Li2HgCl4 [I-42m], at 0.5 GPa; PBEsol; volume per atom 23.4 Å^3/atom
As2Ru2Sr [I4/mmm]; PET-OMat-S (machine-learned potential); volume per atom 20.2 Å^3/atom